DFT results

| crystal | symmetry | case | method | remark | result |
|---|---|---|---|---|---|
| monoclinic HfO2 | P21/c | interstitial oxygen, spin state with total moment 0 μB for defect charge 0 and 1 μB for defect charge -1 | HISS | a lower electronic state was found; one charge is never the lowest (negative U); one vibration describes it poorly; from an extrapolated curve; such barriers missed their lab check, and real ones can be far lower | Marcus barrier height for electron trapping at the defect with charge 0 0.04 eV |
| a-In-Ga-O (cation ratio In:Ga = 3:1) | - | In atom (bonded to 5 O; 3.42 Å from the defect) at interstitial H (charge -1; as a hydroxyl; nearest metals In at 2.6 Å, In at 2.6 Å, In at 3.2 Å, Ga at 3.2 Å and In at 3.3 Å) | DFT (r2SCAN) | such values missed their lab check, which had only other elements; a learned potential made the glass; it may ionize in a larger cell; metals trap two of the electrons, and in HSE06 such forms are almost never as stable as charge +1 | indium-115 quadrupolar coupling C_Q 193 MHz; ηQ 0.56 |
| bare W(110) | - | bis(ethylcyclopentadienyl)ruthenium adsorbed on a full inhibitor layer of pyridine (bound by pyridine → C5H4N* + ½ H2; 4.7 per nm²), 1.48 nm² cell, gas at 10 Pa | transition-state theory on optB88-vdW//r2SCAN+rVV10 | not checked against measurements; with estimated vibrations | base-10 logarithm of the equilibrium fractional coverage of the intact adsorbate at 250 °C, without reactions -6.6 |
| a shorted capacitor of polar (Pca21) Hf0.5Zr0.5O2 (001) between Al(111) electrodes | - | 8 cation planes thick, ordered alloy, fcc Al strained to fit the film, abrupt single-domain model, polarization counted from cubic fluorite | self-consistent HSE06 on r2SCAN+rVV10 geometries | not checked against measurements; the electrode is strained by up to 6.9%; a hybrid is unreliable in the metal | internal electric field along the film normal (positive along the polarization) 0.1 MV/cm |
| single Cr atom on freestanding pristine monolayer MoTe2 in the 1H phase | - | - | r2SCAN+rVV10 | not checked against measurements; the top is a crossing of two electronic states; a trap on the path costs more to leave; assumes that the spin changes freely | energy barrier for passing through the monolayer from the landing site 1.51 eV |
| orthorhombic nickel silicide (NiSi) | Pnma | magnesium hopping between interstitial positions, c > a > b | optB86b-vdW on r2SCAN geometries | not checked against measurements | diffusion barrier along [010] 1.63 eV; activation energy for migration in three dimensions 1.95 eV; solution energy at the highest saddle point, relative to bulk Mg 4.43 eV; energy of the true interstitial relative to the lowest-energy configuration, in which it occupies a host site 0.47 eV; diffusion barrier between interstitial sites, excluding paths that rest on a host atom's site 1.53 eV |
| dried a-SiO2 slab with a free OH coverage of 1.4 nm⁻² and strained Si exposed at the surface | - | Al atom (in C2H6Al; bonded to 2 C, and to 2 O of the surface) of reacted AlMe3 (split into C2H6Al (on O) and CH3 (on Si)), coverage 0.69 × 10¹⁴ cm⁻² | r2SCAN ΔSCF on r2SCAN+rVV10 geometries | not checked against measurements; one small patch, and a learned potential made the glass; the surface is metastable, as it has a lower form; other products may be lower | XPS chemical shift of Al 2p3/2 with respect to Al bound to 3 C in gaseous trimethylaluminium -0.29 eV; initial-state part of the Al 2p3/2 shift (relative to Al bonded to 3 C in gaseous AlMe3) 0.58 eV; final-state (screening) part of the Al 2p3/2 shift (relative to Al bonded to 3 C in gaseous AlMe3) -0.87 eV |
| CH3OH* → CH3O* + H* on Ru(0001) | - | - | rev-vdW-DF2 | this method missed its lab check | forward barrier Ea,fwd, referenced to the adsorbed reactant 0.74 eV; apparent activation energy relative to the gas-phase reactant -0.02 eV |
| interstitial F at the metastable form of the coincidence interface of tetragonal MoSi2(110) with O-terminated α-quartz SiO2(0001) | - | one solute atom per 1.59 nm², matched at 9:7 surface cells, rotated by 19°, SiO2 strained by 4.4% and 4% | DFT (r2SCAN) | not checked against measurements; an idealized interface, with no sites tried inside the SiO2; the partner has distorted; the clean interface may be only metastable; the host has moments that may be an artifact; the conductor would break within itself first; the fracture surfaces are metastable; the bare oxygen-rich face may have a lower form | fracture-surface segregation energy of an interstitial solute relative to bulk MoSi2, solute on the MoSi2 side (negative if bound) -6.77 eV |
| gaseous Ir(iPr-amd)(CO)2 | - | name: dicarbonyl(N,N'-diisopropylacetamidinato)iridium | ωB97M-V without VV10//ωB97X-D3(BJ) | not checked against measurements | isotropic static electronic polarizability 26.8 Å3 |
| fluorinated (010)-oriented beta-phase Ga2O3, fluorine areal density 11.6×10¹⁴ cm⁻² | - | surface area of 1.37 nm² per cell | HSE06-D3(BJ)//r2SCAN+rVV10 | the surface is metastable, as it has a lower form | HOMO level of the slab relative to vacuum -9.83 eV; absolute conduction band edge energy of the slab (vacuum scale) -5.24 eV |
| amorphous InGaZnO4 quenched at 270 K/ps | - | O atom (neighbours Ga at 1.87 Å (which has 4 O), Ga at 1.88 Å (4 O), Zn at 2.01 Å (3 O); 2.83 Å from the defect) at an O vacancy (charge +1; the missing O was bonded to 1 In and 3 Zn; nearest metals In at 1.6 Å, Zn at 1.9 Å, Zn at 2.3 Å, Zn at 2.4 Å and Ga at 3.6 Å) | HSE06 on r2SCAN geometries | not checked against measurements; a learned potential made the glass; this form is never the stable one in HSE06 | isotropic component of the ¹⁷O hyperfine tensor -38.8 MHz; smallest-magnitude principal value of the ¹⁷O hyperfine tensor -26.7 MHz; ¹⁷O hyperfine principal value (intermediate in magnitude) -26.8 MHz; ¹⁷O hyperfine principal value (largest in magnitude) -62.9 MHz |
| amorphous In-Ga-Zn oxide (In:Ga:Zn = 1:3:6) | - | Zn atom (bonded to 5 O; 2.60 Å from the defect) at interstitial H (charge +1; as a hydroxyl; nearest metals Zn at 2.4 Å, Ga at 2.4 Å, Ga at 2.5 Å, Ga at 2.5 Å and Zn at 2.6 Å) | LAK on r2SCAN geometries | such values missed their lab check; a learned potential made the glass; includes a lasting rearrangement of the glass | ⁶⁷Zn NQCC (C_Q) 21.5 MHz |
| a-In-Zn-O (cation ratio In:Zn = 1:3) | - | Zn atom (bonded to 4 O; 3.35 Å from the defect) at interstitial H (charge -1; as H on metal; nearest metals Zn at 1.6 Å, Zn at 1.8 Å, Zn at 1.8 Å, Zn at 2.5 Å and Zn at 3.3 Å) | LAK on r2SCAN geometries | such values missed their lab check; a learned potential made the glass; usually not the lowest form at this charge | ⁶⁷Zn NQCC (C_Q) -17.8 MHz |
| CCCHO adsorbed on the Mo(111) surface | - | - | rev-vdW-DF2 | - | minimum bond length from adsorbed-species carbon to surface molybdenum 2.07 Å; minimum bond length from adsorbed-species oxygen to surface molybdenum 2.13 Å; maximum C–C bond distance in the adsorbate 1.49 Å; C–H bond length in the adsorbate 1.10 Å; C–O bond length in the adsorbate 1.44 Å |
| Si(001)-(2×1) with all other surface sites capped by H | - | reaction SiH3CH3(g) → SiH2CH3* + H* (dissociative adsorption) at neighbouring atoms of two dimers in one row (bare Si and bare Si), A = 2.36 nm² per surface cell | r2SCAN+rVV10 | - | new Si-Si bond length in the product 2.34 Å; d(H-Si) of the new bond, product 1.49 Å |